Crystal, System, Theory, Remark, Result
the reaction Al(N(CH3)2)* → Al* + N(CH3)2* on Al/Rh-terminated RhAl(110), -, rev-vdW-DF2, this method missed its lab check, reaction barrier measured from the adsorbed reactant 1.16 eV
reaction SiCl2I2* → SiCl2I* + I* on Si-terminated ZrSi2(021) (axes c < a < b), -, rev-vdW-DF2, this method missed its lab check; the saddle is mainly another motion than the bond's breaking, reaction barrier measured from the adsorbed reactant 0.00 eV; transition-state energy relative to the gas-phase reactant -0.77 eV
the reaction MoO2Br2* → MoO2Br* + Br* on Mo(110) precovered with 7.1 CH3 per nm², 1.12 nm² cell, rev-vdW-DF2, "this method missed its lab check on clean surfaces' barriers; only an estimate, as no saddle converged", reaction barrier measured from the adsorbed reactant 0.60 eV; transition-state energy relative to the gas-phase reactant -2.47 eV; ΔE_TS relative to the clean surface (gas-phase reference for both) 2.71 eV
reaction RhCp(CO)2* → Rh(CO)2* + (Cp)* on Rh(111), -, rev-vdW-DF2, this method missed its lab check; it probably has a faster way to split; DFT didn't follow the whole path, reaction barrier measured from the adsorbed reactant 0.44 eV; transition-state energy relative to the gas-phase reactant -2.74 eV
reaction Ru(PhEt)(chd)* → Ru(chd)* + PhEt* on Ru(0001) precovered with 10.1 H per nm², "1.59 nm² cell, PhEt: ethylbenzene, chd: 1,3-cyclohexadiene", optB88-vdW//rev-vdW-DF2, "the same calculation in rev-vdW-DF2 missed its lab check on clean surfaces' barriers; the search may have missed a lower arrangement of the layer; the path may rise further; only an estimate, as no saddle converged", reaction barrier measured from the adsorbed reactant 1.28 eV
reaction Rh(acac)(CO)2* → Rh(CH3C(O)CHC(CH2)O)(CO)2* + H* on Si-terminated MnP-type RhSi(011) (axes b < a < c), acac: acetylacetonate, r2SCAN+rVV10//rev-vdW-DF2, the same calculation in rev-vdW-DF2 missed its lab check, reaction barrier measured from the adsorbed reactant 0.33 eV; transition-state energy relative to the gas-phase reactant -2.96 eV
the reaction Br2* → 2 Br* on Si-terminated tetragonal MoSi2(112), -, r2SCAN+rVV10//rev-vdW-DF2, "the same calculation in rev-vdW-DF2 missed its lab check; the path may rise further; only an estimate, as no saddle converged", reaction barrier measured from the adsorbed reactant 0.03 eV; transition-state energy relative to the gas-phase reactant -1.54 eV
the reaction Ir(C2H5)F5* → IrF5* + C2H5* on Al/Ir-terminated IrAl(110), -, RPBE//rev-vdW-DF2, "only an estimate, as no saddle converged", reaction barrier measured from the adsorbed reactant 1.23 eV
reaction Ni(Me-amd)* → Ni* + Me-amd* on Al/Ni-terminated NiAl(110), "Me-amd: N,N'-dimethylacetamidinate", r2SCAN+rVV10//rev-vdW-DF2, the same calculation in rev-vdW-DF2 missed its lab check; the saddle has no imaginary mode on a rigid slab, reaction barrier measured from the adsorbed reactant 0.49 eV
the reaction N(CH3)2* → CH3N* + CH3* on Al-terminated γ-TiAl(110), -, r2SCAN+rVV10//rev-vdW-DF2, the same calculation in rev-vdW-DF2 missed its lab check; the slab's lower magnetic state isn't used, reaction barrier measured from the adsorbed reactant 1.97 eV
reaction Al(Me-amd)Cl2* → AlCl2* + Me-amd* on Al-terminated RuAl(100), "Me-amd: N,N'-dimethylacetamidinate", RPBE//rev-vdW-DF2, -, reaction barrier measured from the adsorbed reactant 1.27 eV; transition-state energy relative to the gas-phase reactant 0.42 eV
the reaction Al(N(CH3)2)3I* → Al(N(CH3)2)3* + I* on Al-terminated Al3Ti(110), -, optB88-vdW//rev-vdW-DF2, the same calculation in rev-vdW-DF2 missed its lab check, reaction barrier measured from the adsorbed reactant 0.69 eV
"loss of one H atom from adsorbed CH3N(C)CH2CNCH2 to the Co(0001) surface, leaving CH3N(C)CH2CNCH* and H*", -, r2SCAN+rVV10//rev-vdW-DF2, the same calculation in rev-vdW-DF2 missed its lab check; its magnetic state may differ from rev-vdW-DF2's, reaction barrier measured from the adsorbed reactant 0.53 eV
the reaction SiH2I* → SiHI* + H* on Ni/Si-terminated NiSi(010) (axes b < a < c), -, optB88-vdW//rev-vdW-DF2, "the same calculation in rev-vdW-DF2 missed its lab check; the barrier may be too low, as DFT didn't follow the whole path", reaction barrier measured from the adsorbed reactant 0.45 eV
the reaction Co(CO)3(NO)* → Co(CO)3* + NO* on Si-terminated CoSi2(111), -, RPBE//rev-vdW-DF2, "the path may rise further; only an estimate, as no saddle converged; the reactant is unbound in this method, so this means little", reaction barrier measured from the adsorbed reactant 0.80 eV
"SiF3CH3(a) → CH3(a) + SiF3(a) at the Si-terminated WSi2(112) surface, tetragonal polymorph", -, optB88-vdW//rev-vdW-DF2, the same calculation in rev-vdW-DF2 missed its lab check, reaction barrier measured from the adsorbed reactant 1.53 eV; transition-state energy relative to the gas-phase reactant 1.15 eV
"I atom transfer from adsorbed SiClI2 to the Si-terminated NbSi2(10-12) surface, leaving SiClI*", -, optB88-vdW//rev-vdW-DF2, the same calculation in rev-vdW-DF2 missed its lab check, reaction barrier measured from the adsorbed reactant 0.08 eV
Al(CH2CHCH2)I2* fragmentation step giving AlI2* + CH2CHCH2* on a CoAl(110) slab with an Al/Co mixed termination, -, RPBE//rev-vdW-DF2, "an adsorbate has partly split; close to its periodic image, so may depend on the cell's size; only an estimate, as no saddle converged", reaction barrier measured from the adsorbed reactant 0.49 eV
reaction Hdmap* → dmap* + H* on Ni(111), "Hdmap: 1-dimethylamino-2-propanol, dmap: 1-dimethylamino-2-propoxide", RPBE//rev-vdW-DF2, "the reactant is unbound in this method, so this means little", reaction barrier measured from the adsorbed reactant 0.89 eV
SiH2Cl2* → SiH2Cl* + Cl* on the Si/Ti-terminated C54-TiSi2(131) surface (lattice parameters a < b < c), -, rev-vdW-DF2, this method missed its lab check; it probably has a faster way to split, reaction barrier measured from the adsorbed reactant 0.36 eV; transition-state energy relative to the gas-phase reactant -1.29 eV
splitting of the adsorbed amidinate complex Al(N(CH3)2)(Me-amd) into Al(Me-amd) and N(CH3)2 adsorbates on Al3Sc(111) terminated by aluminum and scandium, "Me-amd: N,N'-dimethylacetamidinate", rev-vdW-DF2, this method missed its lab check, reaction barrier measured from the adsorbed reactant 1.14 eV
"surface reaction Al(C2H5)(CH3O)_ads → Al(C2H5)_ads + CH3O_ads on Al3Ta(110), Al termination", -, optB88-vdW//rev-vdW-DF2, the same calculation in rev-vdW-DF2 missed its lab check; the saddle has no imaginary mode on a rigid slab; the top lies below the separated reactants or products, reaction barrier measured from the adsorbed reactant 0.60 eV
the reaction Si2Cl6* → 2 SiCl3* on Ni-terminated δ-Ni2Si(100) (axes b < a < c), -, rev-vdW-DF2, "this method missed its lab check; only an estimate, as no saddle converged", reaction barrier measured from the adsorbed reactant 0.31 eV; transition-state energy relative to the gas-phase reactant -0.79 eV
"loss of one O atom from adsorbed CO2 to the W(110) surface, leaving CO* and O*", -, RPBE//rev-vdW-DF2, -, reaction barrier measured from the adsorbed reactant 0.16 eV; transition-state energy relative to the gas-phase reactant -0.55 eV